Calculated properties

We ran DFT (r2SCAN) on Li2Bi(CO3)(PO4) [P21] and found that its energy above the hull (EAH) is 41 meV/atom, its cohesive energy E<sub>c</sub> is 5.04 eV/atom, its mass density is 4.22 g/cm^3 and its formation energy with SOC is -1.970 eV/atom.
When CuV<sub>6</sub>O<sub>15</sub> [P1] is calculated with r²SCAN+U, the energy above the hull (EAH) is 17 meV/atom and the mass density is 3.80 g/cm^3.
When AuK₂RbO₂ [Pnnm] is calculated with DFT (r2SCAN), the energy above the hull (EAH) is 3 meV/atom, the cohesive energy E<sub>c</sub> is 3.07 eV/atom, the mass density is 4.68 g/cm^3 and the formation energy with SOC is -1.147 eV/atom.
When Hf<sub>2</sub>TiSe<sub>6</sub> [C2/m] is calculated with r²SCAN+rVV10, the energy above the hull (EAH) is 21 meV/atom, the cohesive energy E<sub>c</sub> is 5.28 eV/atom, the mass density is 6.52 g/cm^3 and the formation energy with SOC is -1.443 eV/atom.